{"formula": "bare Cu(110)", "case": "surface Cu atom (bonded to 11 Cu, and to Al of the adsorbate; 1.1 Å below the adsorbate-free surface's top heavy atom) beside the adsorbed product of the step AlMe3 → AlMe2* + Me*, coverage 0.93 per nm²", "xc": "RPBE ΔSCF on r²SCAN+rVV10 geometries", "remark": "its lab check passed, but had no case like this; the product may have lower forms", "Cu 2p3/2 core-level binding energy (CLBE, Fermi-level reference, aligned to one measured peak) [eV]": 932.97, "binding energy offset of the copper 2p3/2 photoemission peak from the substrate's own peak [eV]": 0.16}